Formula, Case, Method, Remark, Gibbs free energy barrier at 25 °C (largest rise from the reactants or any preceding minimum) [kJ mol⁻¹], lg(k/s⁻¹) per bond from Eyring theory at 25 °C and c(preassociated etchant) = 1 mol/L
cleavage of the Si–N bond in the silicon nitride model cluster Si(NHSiH3)2(NH2)-NHSiH3 by aqueous OH⁻ in the presence of N(CH3)4⁺, "3 extra explicit H2O, [preassociated etchant] = 1 M, associative mechanism", r²SCAN-D4/SMD//B3LYP-D4, this method missed its lab check; ωB97M-V's Si-N barriers are far below those from measured etch rates, 45.3, 4.9